Relaxed structures from a DFT study of interstitial H near the interface of ZrO2/SiO2 on Si(001)

They can include metastable forms and reference structures, such as a clean host or a free molecule. Learned potentials proposed many of the starting structures, and made any amorphous part.

A periodic cell (H9O260Si244Zr66, charge -1), relaxed in HSE06:
579
Lattice="10.8885 10.8885 0 -10.8885 10.8885 0 1.0815 -0.3679 38.1182" pbc="T T T"
O -2.565 8.103 0.248
O -8.028 13.608 0.187
O 2.859 13.606 0.19
O -2.563 18.996 0.249
Si -1.423 9.257 0.294
Si -6.852 14.733 0.306
Si 4.037 14.728 0.303
Si -1.42 20.148 0.29
Si 1.601 1.718 0.437
Si 2.007 7.04 0.391
Si 1.6 12.606 0.443
Si 2.01 17.93 0.387
Si -3.684 6.962 0.52
Si -6.778 9.381 0.452
Si 4.107 9.378 0.453
Si -3.681 17.854 0.524
Si -1.707 3.566 0.641
Si -3.378 12.676 0.596
Si 7.511 12.674 0.591
Si -1.705 14.454 0.645
Si 0.249 8.137 1.571
Si -8.055 10.936 1.645
Si 2.832 10.934 1.648
Si 0.251 19.027 1.567
Si 3.029 5.452 1.738
Si -2.405 10.898 1.74
Si 8.485 10.898 1.738
Si -5.212 13.663 1.681
Si 5.677 13.659 1.679
Si 3.031 16.34 1.734
Si -2.576 5.376 1.826
Si -5.25 8.184 1.772
Si 5.638 8.185 1.773
Si -2.574 16.266 1.828
Si 0.106 2.752 1.874
Si 0.106 13.64 1.88
Si -1.099 6.786 3.019
Si -9.357 9.526 3.018
Si 1.53 9.525 3.022
Si -6.614 12.262 3
Si 4.276 12.26 3.001
Si -1.096 17.677 3.018
Si 1.562 4.15 3.087
Si -6.547 6.792 3.147
Si 4.341 6.793 3.148
Si -3.853 9.564 3.071
Si 7.036 9.566 3.07
Si 1.564 15.04 3.088
Si -1.102 1.287 3.213
Si -3.963 4.098 3.18
Si -1.103 12.174 3.216
Si -3.963 14.989 3.181
Si -7.974 8.185 4.405
Si -2.481 8.158 4.392
Si 2.914 8.184 4.408
Si -5.257 10.911 4.405
Si 5.633 10.911 4.407
Si -7.958 13.623 4.397
Si 2.932 13.623 4.399
Si -2.479 19.048 4.391
Si -2.537 2.702 4.458
Si 0.216 5.481 4.46
Si -10.629 10.83 4.513
Si 0.258 10.829 4.517
Si -2.538 13.591 4.458
Si 0.217 16.372 4.46
Si -5.244 5.46 4.556
Si -5.245 16.35 4.557
Si -1.154 4.086 5.793
Si 4.252 4.076 5.822
Si -3.831 6.83 5.823
Si 1.569 6.839 5.8
Si -6.602 9.539 5.78
Si -1.151 9.491 5.817
Si 4.287 9.539 5.781
Si -3.906 12.248 5.8
Si 6.984 12.248 5.801
Si -9.281 12.255 5.805
Si 1.608 12.255 5.806
Si -1.154 14.976 5.791
Si 4.254 14.965 5.824
Si -3.83 17.719 5.822
Si 1.57 17.73 5.799
Si -1.149 20.382 5.814
Si -2.525 10.882 7.133
Si 8.368 10.883 7.133
Si 0.214 13.614 7.149
Si 0.215 2.724 7.151
Si -2.494 5.445 7.184
Si 2.912 5.468 7.155
Si -5.226 8.188 7.156
Si 0.208 8.153 7.185
Si 5.664 8.187 7.156
Si -7.936 10.903 7.178
Si 2.954 10.903 7.18
Si -5.252 13.613 7.159
Si 5.64 13.614 7.161
Si -2.495 16.334 7.183
Si 2.912 16.36 7.155
Si 0.209 19.045 7.185
Si -1.17 1.361 8.496
Si -3.887 4.081 8.519
Si 1.562 4.111 8.508
Si -6.593 6.81 8.511
Si 4.296 6.807 8.51
Si -9.316 9.529 8.519
Si -3.862 9.545 8.52
Si 1.573 9.525 8.517
Si 7.032 9.544 8.519
Si -1.173 12.249 8.492
Si -6.575 12.263 8.543
Si 4.316 12.264 8.544
Si -3.891 14.968 8.513
Si 1.561 15.004 8.505
Si -1.144 6.804 8.557
Si -1.143 17.694 8.554
Si 0.169 10.867 9.843
Si 2.954 2.782 9.857
Si -5.238 5.447 9.882
Si 0.214 5.439 9.905
Si 5.649 5.444 9.881
Si -7.935 8.182 9.88
Si -2.524 8.176 9.896
Si 2.955 8.18 9.879
Si 8.37 8.176 9.898
Si -5.196 10.909 9.891
Si 5.7 10.909 9.887
Si 11.059 10.869 9.85
Si -2.544 13.595 9.87
Si 8.352 13.597 9.877
Si 2.954 13.676 9.852
Si 0.211 16.331 9.903
Si 1.562 1.381 11.096
Si 1.56 12.27 11.082
Si -1.199 4.088 11.22
Si -3.901 6.819 11.241
Si 1.588 6.818 11.237
Si 6.991 6.814 11.238
Si -6.532 9.533 11.225
Si 4.365 9.53 11.216
Si -1.209 14.977 11.207
Si 1.585 17.711 11.237
Si 4.317 4.104 11.29
Si -1.185 9.539 11.279
Si 9.707 9.539 11.285
Si -3.865 12.246 11.306
Si 7.029 12.246 11.306
Si 4.315 14.996 11.289
Si -7.92 10.977 12.426
Si 2.978 10.983 12.403
Si 0.163 13.543 12.435
Si 0.178 2.659 12.458
Si -2.545 5.473 12.595
Si 2.969 5.515 12.628
Si 0.219 8.175 12.59
Si -2.549 16.353 12.596
Si 2.965 16.409 12.625
Si 0.22 19.063 12.599
Si -5.208 8.177 12.663
Si 5.69 8.176 12.657
Si -2.561 10.848 12.715
Si 8.332 10.851 12.719
Si -5.212 13.62 12.681
Si 5.677 13.621 12.673
Si 1.534 4.049 13.735
Si 1.678 9.611 13.73
Si 1.516 14.934 13.703
Si -9.222 9.607 13.764
Si -1.109 12.217 13.935
Si 4.275 12.21 13.944
Si 9.785 12.216 13.947
Si -1.156 6.83 13.957
Si -6.613 12.21 13.954
Si -3.873 15.011 14.048
Si 7.014 15.017 14.034
Si -1.16 17.71 13.954
Si -6.639 6.92 14.083
Si 4.265 6.91 14.074
Si -3.883 9.48 14.177
Si 7.008 9.48 14.175
Si 2.62 2.528 15.103
Si 0.044 5.19 15.09
Si 0.564 11.076 15.143
Si 2.607 13.42 15.068
Si 0.043 16.068 15.08
Si 0.559 0.189 15.182
Si -2.168 2.977 15.203
Si -7.611 8.786 15.244
Si 3.281 8.774 15.206
Si -5.79 10.408 15.25
Si 5.094 10.405 15.241
Si -2.166 13.853 15.217
Si -5.03 5.76 15.341
Si 5.864 5.758 15.358
Si -2.645 7.851 15.508
Si 8.247 7.852 15.503
O 1.561 1.399 15.616
O 1.56 12.285 15.604
O -1.055 4.095 15.673
O -1.049 14.971 15.675
O -3.825 6.766 15.775
O 7.067 6.77 15.788
H 0.817 5.811 16.186
H 0.833 16.687 16.164
O 3.033 3.331 16.449
O 3.011 14.284 16.381
O 0.295 10.22 16.514
O 8.159 13.108 16.53
H 5.365 10.827 16.644
O -2.717 13.093 16.551
O 0.317 21.148 16.581
O 2.48 8.636 16.657
H -5.509 10.834 16.65
O 2.501 19.572 16.713
O 5.167 5.373 16.773
O 5.158 16.263 16.754
O -2.001 8.096 17.005
O -1.975 18.997 16.986
Si 1.274 9.352 17.494
Si 1.292 20.278 17.565
Si 2.572 14.314 17.939
Si 2.575 3.405 18.001
Si 7.875 13.6 18.047
O -4.427 14.38 17.986
O 6.471 14.405 17.983
O -0.842 16.839 18.031
O 1.064 4.027 18.116
O -0.871 5.937 18.058
Si -3.007 13.605 18.063
O 1.067 14.929 18.105
Si -1.101 7.527 18.248
O 0.344 8.247 18.205
Si -5.558 15.516 18.192
Si 5.327 15.525 18.174
Si -1.092 18.425 18.241
O 0.347 19.161 18.241
O -1.659 3.493 18.508
O 2.621 12.805 18.471
O -1.661 14.409 18.501
O 2.625 1.929 18.623
O 1.941 10.282 18.622
O 3.823 15.094 18.636
O 3.826 4.216 18.666
Si -0.394 4.516 18.701
O -8.929 10.295 18.72
Si -0.388 15.422 18.688
O -3.314 12.38 19.04
O 7.536 12.351 18.976
O -4.953 5.575 19.339
O 5.96 5.544 19.364
Si 2.041 11.67 19.441
Si -8.845 11.669 19.583
O -1.811 7.822 19.699
O -1.843 18.665 19.677
O 0.551 12.173 19.873
O 0.543 1.261 19.984
O 6.668 10.088 20.016
O -4.2 10.118 20.064
O -0.183 4.733 20.273
Si 7.534 11.437 20.301
O -0.183 15.631 20.264
Si -3.302 11.454 20.354
O -1.718 11.137 20.602
O 9.117 11.143 20.568
O 2.962 11.498 20.741
Si -4.52 5.226 20.869
O -7.953 11.491 20.909
Si -4.502 16.076 20.894
O -3.07 4.588 21.141
Si -0.421 11.928 21.122
Si -0.51 1.036 21.169
O -3.06 15.41 21.154
Si -1.676 8.04 21.308
Si -1.678 18.894 21.285
Zr -4.918 8.848 21.386
Zr 5.964 8.816 21.357
O -5.612 15.058 21.526
O 5.267 15.081 21.489
O 6.375 6.646 21.598
O -4.535 6.704 21.55
O 7.025 12.15 21.645
O 4.106 8.203 21.702
O -3.797 12.131 21.723
O 3.259 16.691 21.738
O -0.503 19.846 21.673
O 3.216 5.761 21.77
O -0.547 9.021 21.764
Zr -1.181 4.474 21.904
O -6.76 8.27 21.944
Zr -1.169 15.373 21.899
O -0.871 2.422 21.991
O -0.813 13.295 21.963
O -1.552 6.622 22.131
O -3.039 8.603 22.092
O 7.867 8.559 22.081
O -1.551 17.478 22.125
O 2.866 3.161 22.247
O 1.557 7.731 22.241
O 2.804 14.09 22.151
Si 3.868 15.282 22.239
Si 3.889 4.392 22.29
O 1.549 18.584 22.265
O 0.167 0.291 22.441
Si 3.042 7.231 22.413
O 0.4 11.235 22.35
Si 3.024 18.103 22.468
O 5.456 10.205 22.67
O -5.527 10.333 22.669
Zr 2.962 11.963 22.66
Zr -7.722 11.935 22.833
O 0.398 4.808 23.234
Zr 0.744 9.249 23.233
Zr 0.7 20.126 23.226
O 0.391 15.698 23.252
Zr -3.308 6.697 23.397
O -8.29 9.977 23.376
O 2.654 10.013 23.363
Zr -3.31 17.573 23.413
H 6.478 13.769 23.538
Zr -4.297 11.784 23.626
Zr 6.57 11.864 23.557
O 4.605 12.586 23.684
O -5.995 12.858 23.694
O 1.648 1.818 23.838
O 3.857 4.623 23.942
O -4.421 5.133 23.923
O 1.598 12.787 23.862
O 3.855 15.476 23.896
O -2.033 4.87 23.988
Zr -0.436 12.49 24.046
O -2.036 15.794 24.023
O -4.42 15.948 23.95
Zr -0.424 1.516 24.099
O 3.39 7.289 24.079
O -5.005 7.679 24.122
O -2.466 12.935 24.09
O 3.359 18.108 24.133
O 5.899 7.656 24.157
O 8.489 12.733 24.209
Zr 1.859 3.838 24.257
Zr -6.447 9.24 24.25
Zr 4.461 9.321 24.331
Zr 1.868 14.765 24.284
Zr -0.467 6.033 24.822
O 0.583 7.857 24.786
O -0.236 10.672 24.82
Zr -0.469 16.934 24.841
O 0.59 18.727 24.791
O -2.16 7.452 24.881
O 10.72 10.589 24.875
O -2.147 18.359 24.887
O -4.626 10.189 24.983
O 6.216 10.203 25.012
Zr 7.459 14.483 25.016
Zr 5.031 5.981 25.089
Zr -3.373 14.548 25.147
Zr 5.027 16.846 25.086
O -7.144 11.208 25.21
O 0.143 3.08 25.369
O 3.701 11.089 25.403
O 0.087 13.983 25.381
O 1.379 5.498 25.543
O -4.292 12.6 25.636
O 1.371 16.382 25.581
O 6.518 12.564 25.666
Zr 4.502 13.03 25.803
Zr -6.339 13.111 25.841
O 2.728 3.035 26.01
O 2.698 13.928 26.018
O 5.558 14.919 25.999
Zr 2.14 7.321 26.15
O -7.169 8.769 26.147
O -5.288 14.928 26.059
O 3.712 8.708 26.224
Zr 2.147 18.211 26.156
O -4.219 6.319 26.454
O 6.701 6.298 26.46
O 3.741 6.011 26.628
O -2.258 9.769 26.633
O 8.622 9.776 26.623
O 3.748 16.92 26.637
O -1.105 6.004 26.701
O -1.11 16.903 26.718
Zr -2.585 7.58 26.891
Zr 8.302 7.607 26.891
Zr 10.537 10.412 26.93
Zr -0.346 10.452 26.912
Zr -4.046 10.671 26.865
Zr 6.839 10.689 26.852
O 1.495 0.788 27.02
O -2.959 3.7 27.027
O 1.275 9.13 27.047
Zr -7.838 10.476 27.048
O 1.308 20.02 27.033
O 1.483 11.674 27.063
O -2.895 14.658 27.053
O -0.935 1.454 27.172
Zr 3.033 10.429 27.153
O -0.951 12.365 27.181
Zr 0.946 2.73 27.269
Zr 0.947 13.62 27.271
O -6.161 11.8 27.479
O 4.701 11.835 27.54
O -4.382 8.866 27.71
O 6.519 8.857 27.712
Zr -4.388 15.818 28.016
Zr 6.507 15.778 27.951
O -0.895 18.851 28.137
O 1.883 6.867 28.198
O -0.928 7.919 28.168
O 1.898 17.756 28.205
O -0.505 3.924 28.325
O -3.613 12.039 28.312
O 7.266 12.013 28.342
O -0.494 14.829 28.348
O 2.249 3.776 28.463
Zr 8.862 13.388 28.503
O 2.246 14.645 28.48
Zr 3.359 5.482 28.635
Zr -1.994 13.398 28.552
O -5.971 14.565 28.595
O 4.907 14.591 28.592
Zr 3.379 16.352 28.644
O -2.867 6.163 28.654
O -2.856 17.085 28.683
Zr -0.938 5.864 28.885
Zr -0.925 16.78 28.878
O -5.694 6.419 28.988
O 5.202 6.411 28.985
O -8.065 9.681 29.03
O -0.281 10.336 29.015
O 10.641 10.34 29.03
O 2.769 9.635 29.129
Zr 0.853 19.411 29.14
Zr 0.803 8.51 29.154
Zr -5.279 12.772 29.35
Zr 5.588 12.784 29.326
O 0.906 1.886 29.537
Zr -5.108 8.326 29.539
Zr 5.799 8.34 29.545
O 0.87 12.77 29.563
O 7.283 14.344 29.561
O -3.591 14.356 29.57
O -5.472 10.512 29.829
O 5.405 10.479 29.814
O -7.155 12.408 30.047
O 3.724 12.397 30.071
O 0.152 6.937 30.282
O 0.155 17.859 30.273
Zr 2.353 2.972 30.362
O -1.668 12.742 30.447
O 9.245 12.756 30.42
Zr 2.333 13.847 30.375
O 2.888 5.11 30.53
O 2.878 15.991 30.533
O -3.506 8.214 30.56
O 7.398 8.22 30.565
Zr -7.266 10.372 30.687
Zr 3.643 10.362 30.727
Zr 10.88 11.393 30.745
Zr -0.024 11.366 30.76
O -1.344 4.631 30.948
O -1.34 15.519 30.954
O -6.432 8.5 31.089
O 4.484 8.49 31.119
O 0.84 9.358 31.07
O 0.938 20.26 31.053
O -5.042 13.392 31.427
O 5.841 13.38 31.424
Zr 7.909 14.128 31.546
Zr -2.972 14.135 31.573
O 1.953 0.874 31.787
O 1.067 3.693 31.848
O 1.93 11.74 31.798
O 1.066 14.582 31.87
Si -3.188 8.42 32.127
Si 7.718 8.423 32.131
O 3.52 3.402 32.244
Si -0.305 4.491 32.161
O 3.514 14.282 32.247
Si -0.302 15.392 32.17
O -3.805 4.931 32.281
Zr 0.254 7.876 32.339
O -3.803 15.826 32.285
Zr 0.282 18.787 32.323
O 2.422 7.218 32.444
O -1.73 7.864 32.407
O 2.429 18.111 32.439
O -1.704 18.771 32.397
O -3.437 9.965 32.511
O 7.459 9.966 32.511
O -1.022 10.995 32.478
O 9.88 10.982 32.456
Zr 2.517 5.191 32.638
Zr 2.527 16.08 32.639
Si -6.056 13.494 32.697
Si 4.826 13.481 32.69
O 0.345 5.818 32.8
O -3.076 12.614 32.834
O 7.829 12.609 32.812
O 0.351 16.725 32.791
O 3.192 9.84 32.902
O -7.68 9.852 32.892
O -4.372 7.594 32.958
O 6.543 7.595 32.969
Si -2.491 11.147 33.12
Si 8.414 11.146 33.107
O -6.635 12.021 33.079
O 4.239 12.005 33.066
O 4.76 5.959 33.178
Zr -6.806 7.972 33.152
Zr 4.078 7.962 33.163
Si -8.145 11.377 33.169
Si 2.726 11.366 33.178
O 4.75 16.84 33.165
O -1.076 3.591 33.3
Si -4.495 5.944 33.293
Si 6.404 5.951 33.303
O -1.084 14.494 33.308
O -5.457 14.194 34.046
O 5.427 14.177 34.041
O 0.294 8.711 34.145
O 0.307 19.604 34.14
O 1.928 0.793 34.498
O 1.92 11.672 34.51
O 2.431 5.224 34.605
O 2.431 16.113 34.606
O -3.688 5.841 34.711
O -2.636 10.962 34.744
O 8.274 10.968 34.733
O -3.677 16.723 34.718
Si -0.883 3.438 34.945
O 3.415 7.628 35.027
Si -0.882 14.327 34.952
O 3.425 18.517 35.015
O 0.635 2.881 35.318
O 0.636 13.768 35.32
O 3.494 2.528 35.548
O -1.249 4.903 35.514
O -1.626 7.456 35.468
O -2.073 13.389 35.475
O 3.495 13.403 35.549
O 8.813 13.393 35.474
O -1.242 15.79 35.53
O -1.615 18.343 35.463
Si 1.967 1.941 35.645
Si 2.444 6.464 35.636
Si -0.135 8.131 35.576
Si -5.772 13.679 35.57
Si 5.118 13.665 35.567
Si 2.452 17.357 35.632
Si -0.126 19.024 35.569
Si -2.399 6.051 35.683
O -4.676 12.467 35.727
O 6.217 12.454 35.72
Si 1.965 12.826 35.652
Si -2.39 16.941 35.688
Si -3.067 12.136 35.761
Si 7.829 12.133 35.755
O 0.941 6.987 35.947
O 0.952 17.884 35.946
O -0.086 9.211 36.822
O -5.453 14.677 36.826
O 5.438 14.664 36.822
O -0.085 20.102 36.818
O 1.888 1.234 37.105
O 2.872 5.892 37.101
O 1.883 12.123 37.113
O 2.882 16.785 37.096
O -3.027 5.993 37.183
O -3.023 16.888 37.185
O -2.734 11.674 37.266
O 8.16 11.67 37.26
H -0.143 3.63 37.434
H -5.049 9.586 37.362
H 5.835 9.585 37.362
H -0.139 14.514 37.439
O -6.782 7.885 38.1
O 4.104 7.881 38.101
